Calculated properties

| compound | case | functional | remark | result |
|---|---|---|---|---|
| solid Cr(C4H7)(C5H5)(CO)2 (C4H7 has SMILES C=C([CH2-])C) | molecular crystal, space group P21/c, 4 formula units per primitive cell | PBE0-D4//rev-vdW-DF2 | the same calculation in rev-vdW-DF2 missed its lab check on differences between like compounds; melting and decomposition are ignored; this method overstates metal-organics' vapor pressures, on average over tenfold | log10 of the vapor pressure in Pa at 25 °C 1.3; log10 of the vapor pressure in Pa at 50 °C 2.4; log10 of the vapor pressure in Pa at 100 °C 4.2; log10 of the vapor pressure in Pa at 150 °C 5.6; equilibrium sublimation temperature at p = 1 Torr 316 K |
| solid Sn3(Me)6S3 | molecular crystal, space group P43212, 4 formula units per primitive cell | r²SCAN-D4//rev-vdW-DF2 | the same calculation in rev-vdW-DF2 missed its lab check on differences between like compounds; melting and decomposition are ignored; this method overstates metal-organics' vapor pressures, on average over tenfold | log10 of the vapor pressure in Pa at 25 °C -0.6; log10 of the vapor pressure in Pa at 75 °C 2.0; log10 of the vapor pressure in Pa at 125 °C 3.9; log10 of the vapor pressure in Pa at 175 °C 5.4; equilibrium sublimation temperature at p = 1 Torr 351 K |
| solid Ho(O2CtBu)3 | chain structure, space group P63/m, an ordered model of a disordered crystal | r²SCAN+rVV10//rev-vdW-DF2 | the same calculation in rev-vdW-DF2 missed its lab check on differences between like compounds; melting and decomposition are ignored; the volume may be wrong, to judge by measurements; a very soft mode may overstate the entropy and pressure | log10 of the vapor pressure in Pa at 25 °C -26.1; log10 of the vapor pressure in Pa at 375 °C -0.9; log10 of the vapor pressure in Pa at 425 °C 0.6; log10 of the vapor pressure in Pa at 475 °C 1.9; equilibrium sublimation temperature at p = 1 Torr 756 K |
| solid Cu2(C14H25N2O)2 (C14H25N2O has SMILES COC(=NC1CCCCC1)[N-]C1CCCCC1) | molecular crystal, space group P21/c, 2 formula units per primitive cell | r²SCAN+rVV10//rev-vdW-DF2 | the same calculation in rev-vdW-DF2 missed its lab check on differences between like compounds; melting and decomposition are ignored; a very soft mode may overstate the entropy and pressure | log10 of the vapor pressure in Pa at 225 °C -0.7; log10 of the vapor pressure in Pa at 275 °C 1.3 |
| solid Cd2(C7H14NS2)4 (C7H14NS2 has SMILES CC(C)N(C(=S)[S-])C(C)C) | molecular crystal, space group P21/c, 2 formula units per primitive cell | r²SCAN-D4//rev-vdW-DF2 | the same calculation in rev-vdW-DF2 missed its lab check on differences between like compounds; melting and decomposition are ignored; this method overstates metal-organics' vapor pressures, on average over tenfold | log10 of the vapor pressure in Pa at 25 °C -9.8; log10 of the vapor pressure in Pa at 225 °C 1.7; log10 of the vapor pressure in Pa at 275 °C 3.2; log10 of the vapor pressure in Pa at 325 °C 4.5; equilibrium sublimation temperature at p = 1 Torr 512 K |
| solid Os(C10H22N2)O2 (C10H22N2 has SMILES CC(C)(C)[N-]CC[N-]C(C)(C)C) | molecular crystal, space group Pbcn, 4 formula units per primitive cell | r²SCAN-D4//rev-vdW-DF2 | the same calculation in rev-vdW-DF2 missed its lab check on differences between like compounds; melting and decomposition are ignored; this method overstates metal-organics' vapor pressures, on average over tenfold | log10 of the vapor pressure in Pa at 25 °C -2.1; log10 of the vapor pressure in Pa at 100 °C 1.6; log10 of the vapor pressure in Pa at 150 °C 3.3; log10 of the vapor pressure in Pa at 200 °C 4.6; equilibrium sublimation temperature at p = 1 Torr 388 K |
| solid Al2(hmds)2(Me)2(NH2)2 | molecular crystal, space group P21/c, 2 formula units per primitive cell, hypothetical packing copied from the Ga analogue | r²SCAN-D4//rev-vdW-DF2 | the same calculation in rev-vdW-DF2 missed its lab check on differences between like compounds; melting and decomposition are ignored; this method overstates metal-organics' vapor pressures, on average over tenfold; a very soft mode may overstate the entropy and pressure | log10 of the vapor pressure in Pa at 25 °C -4.0; log10 of the vapor pressure in Pa at 125 °C 1.9; log10 of the vapor pressure in Pa at 175 °C 3.9; log10 of the vapor pressure in Pa at 225 °C 5.5; equilibrium sublimation temperature at p = 1 Torr 402 K |
| solid Cr(C9H10S)(CO)3 (C9H10S has SMILES CC1SCc2ccccc21) | molecular crystal, space group P21, 2 formula units per primitive cell | PBE0-D4//rev-vdW-DF2 | the same calculation in rev-vdW-DF2 missed its lab check on differences between like compounds; melting and decomposition are ignored; this method overstates metal-organics' vapor pressures, on average over tenfold | log10 of the vapor pressure in Pa at 25 °C -2.3; log10 of the vapor pressure in Pa at 100 °C 1.5; log10 of the vapor pressure in Pa at 150 °C 3.2; log10 of the vapor pressure in Pa at 200 °C 4.6; equilibrium sublimation temperature at p = 1 Torr 390 K |
| solid Lu(iPr-guan)3 | molecular crystal, space group P-1, 2 formula units per primitive cell, hypothetical packing copied from the Er analogue | r²SCAN-D4//rev-vdW-DF2 | the same calculation in rev-vdW-DF2 missed its lab check on differences between like compounds; melting and decomposition are ignored; this method overstates metal-organics' vapor pressures, on average over tenfold | log10 of the vapor pressure in Pa at 25 °C -4.2; log10 of the vapor pressure in Pa at 150 °C 2.4; log10 of the vapor pressure in Pa at 200 °C 4.1; log10 of the vapor pressure in Pa at 250 °C 5.4; equilibrium sublimation temperature at p = 1 Torr 415 K |
| solid Ga2(C7H10F6NO2)2(Me)4 (C7H10F6NO2 has SMILES COCCNCC([O-])(C(F)(F)F)C(F)(F)F) | molecular crystal, space group P21/c, 2 formula units per primitive cell, hypothetical packing copied from the In analogue | rev-vdW-DF2 | this method missed its lab check on differences between like compounds; melting and decomposition are ignored; this method overstates metal-organics' vapor pressures, on average over tenfold; the molecule's bonds changed as the crystal relaxed, so its structure may be wrong; the molecule's bonding changes as it leaves the crystal; this functional's sublimation energies depend on the pseudopotentials | log10 of the vapor pressure in Pa at 25 °C -0.8; log10 of the vapor pressure in Pa at 75 °C 1.8; log10 of the vapor pressure in Pa at 125 °C 3.8; equilibrium sublimation temperature at p = 1 Torr 355 K |